Computed values

Formula, Case, Method, Remark, Result
single oxygen vacancy with an added NH unit near the amorphous SiO₂/amorphous InGaZnO₄ heterointerface, 1.3 Å into the amorphous InGaZnO4 from interface 1, HSE06, one site in one model; a lower structure may be missing; the passivant doesn't stay bonded at the defect; the defect moves or rebonds away from this site; an unsure charge correction; not checked against measurements, binding energy (positive if bound) relative to a free NH radical (Fermi level at the VBM of amorphous InGaZnO4) 7.89 eV; binding energy (positive if bound) relative to a free NH radical (Fermi level at mid-gap of amorphous InGaZnO4) 2.64 eV
amorphous Ga2O3, "O atom (bonded to 3 Ga at 1.82 to 2.00 Å) (the highest in coupling of 3 such), defect-free, quenched sample 8", r2SCAN with semicore states, such values missed their lab check; a learned potential made the glass, quadrupole coupling C_Q of ¹⁷O 5.36 MHz
aqueous reduction [Cu(C₂H₆O₂)(H₂O)₅]²⁺ + e⁻ → [Cu(C₂H₆O₂)(H₂O)₂]⁺ + 3 H₂O, "ligand, in any protonation state: ethylene glycol", LC-ωPBE-D3(BJ)/SMD//B3LYP-D4 with no outer waters and a literature proton hydration energy, the same calculation in ωB97M-V/SMD missed its lab check; the method's mean absolute error on like measurements is 0.44 V, standard reduction potential vs SHE 0.77 V
vacancy on the P site near the interface of Al₂O₃ and In-terminated InP (001), "1.9 Å into the InP from interface 2, the lower cation-terminated (001) face of InP against Al2O3, at a site bonded to 4 In", HISS, one site in one model; the same calculation in HSE06 missed its lab check, effective correlation energy U (charge -2) -0.08 eV
anatase TiO2 (I41/amd) with Ce on 3.12% of the Ti sites (9.1×10²⁰ cm⁻³), "periodic array of neutral dopants, at the undoped r2SCAN lattice, no spin-orbit coupling", LAK on r2SCAN geometries, not checked against measurements, shift of the valence band edge on doping (aligned at the host's cores) -0.018 eV; spectral weight kept by the valence band edge 96 %; share of the valence band edge on Ce 1.4 %; shift of the conduction band edge on doping (aligned at the host's cores) 0.029 eV; spectral weight kept by the conduction band edge 93 %; share of the conduction band edge on Ce 0.2 %
rutile tin(IV) oxide, "gallium substituting for tin next to nitrogen substituting for oxygen (Ga_Sn–N_O), charge -1, spin 1/2, about C2v symmetry, nucleus: Ga with 5 O at 1.98 to 2.04 Å and 1 N at 2.03 Å, part of the defect, 2.03 Å from the atom with the most spin", HSE06, the isotropic part lacks core polarization, principal ⁶⁹Ga hyperfine value (smallest in size) -95.0 MHz; principal ⁶⁹Ga hyperfine value (middle in size) -97.1 MHz; principal ⁶⁹Ga hyperfine value (largest in size) -99.9 MHz
bare (0001)-oriented titanium surface, "ordered monolayer of the amine C10H6F17N (R-NH2 → RNH2*, R = 1H,1H,2H,2H-perfluorodecyl), 2.25 molecules per nm², 1 per cell", r2SCAN+rVV10 on rev-vdW-DF2 geometries, not checked against measurements; r2SCAN+rVV10's magnetism here may be an artefact, work function of the uncoated surface 4.63 eV
"the aqueous conversion of [Co(C9H6NO)(H2O)4]⁺ (octahedral, quartet, ligand bound by 1 phenolic O and 1 ring N) to [Co(C9H6NO)(H2O)3]⁺ (trigonal bipyramidal, quartet, ligand bound by 1 phenolic O and 1 ring N)", "balanced by liquid water; ligand, in any protonation state: 8-hydroxyquinolinate", LC-ωPBE-D3(BJ)/SMD//B3LYP-D4 with no outer waters, not checked against measurements, standard Gibbs energy change at 25 °C 6.9 kJ/mol